DFT results

Calculations on W3Ta2C5 (P-6m2) with DFT-r2SCAN yield a volume of 10.8 Å³ per atom.